Simulation summary

Crystal, Case, Theory, Remark, Result
InGaZnO4 in the amorphous state, "O atom (of a hydroxyl; neighbours Zn at 1.96 Å (which has 4 O), Zn at 2.14 Å (5 O), Ga at 2.30 Å (6 O); H at 0.983 Å; 0.98 Å from the defect) at interstitial H (charge +1; as a hydroxyl; nearest metals Ga at 2.5 Å, Zn at 2.5 Å, Zn at 2.7 Å, Ga at 2.8 Å and Ga at 3.0 Å)", r2SCAN ΔSCF, "a learned potential made the glass; includes a lasting rearrangement of the glass; without the cell's charged background, about 0.2 eV higher per unit of positive charge", core-level O 1s binding-energy shift (relative to its element's mean in the defect-free film) 0.76 eV
α-cristobalite SiO2(101) with 4.9 single silanols per nm², "Se atom (in Cl2HHfSe; bonded to H and Hf; accepting an H bond from O) of the adsorbed product of the step O-HfCl3* + H2Se → O-HfCl2(SeH)* + HCl (earlier: HfCl4 binds at O-H and loses Cl as HCl), coverage 0.61 per nm²", r2SCAN+rVV10, the product may have lower forms, bond length Se-H 1.47 Å; bond length Se-Hf 2.61 Å; hydrogen-bond length from H to its acceptor (accepted from O) 2.35 Å; height above the adsorbate-free surface's top heavy atom 1.9 Å